Calculated properties

Compound	Symmetry	Case	Theory	Remark	Result
lead tin sulfide PbSnS2	C2/m, #12	(010)-oriented surface, 16.4 Å film	HISS+SOC	doubtful: it includes the strain energy of another functional's geometry	surface formation energy 0.03 J m-2
intermetallic Mg2LaZn2Sn2	R-3m, #166	(11-20)-oriented surface, 9.4 Å film	r2SCAN+SOC	doubtful: it includes the strain energy of another functional's geometry	surface formation energy 0.68 J m-2
Zn3SSe2	Cc, #9	As(S), 1 in 6	r2SCAN+D3(BJ)	doubtful: it includes the strain energy of another functional's geometry	energy of substitution 2.75 eV
platinum copper telluride PtCuTe4	P2/m, #10	neutral V(Cu), 48-atom cell	r²SCAN	-	average outward movement of the atoms coordinating the defect site -0.070 Å; maximum change in position of a host atom 0.204 Å
tungsten ditelluride	-	Sb(Te) in a sheet, 1 in 24	MACE-MPA-0 (machine-learned potential)	-	energy of substitution 0.39 eV
B1 cadmium selenide	-	Sr(Cd), 1 in 16	B1WC	doubtful: the run may have ended in a false, metastable or unconverged electronic or spin state	calculated energy of the lowest unoccupied state relative to the highest occupied state 0.000 eV
Zn3S2Se	P3m1, #156	-	GGA-PBEsol	-	calculated largest energy gap near the Fermi level 1.496 eV; calculated energy of the lowest unoccupied state relative to the highest occupied state 1.496 eV
ZnCaSbH	R-3m, #166	-	optB88-vdW	doubtful: it includes the strain energy of another functional's geometry	formation energy -0.59 eV atom⁻¹